Computed values

Nb2CrMn in Fm-3m, No. 225, under uniaxial strain of +2% in the [001] direction, other dimensions fixed | PET-OMat-S (machine-learned potential) | wavenumber of the lowest-lying optical phonon at the Brillouin zone centre (negative if imaginary) 209.7 cm^-1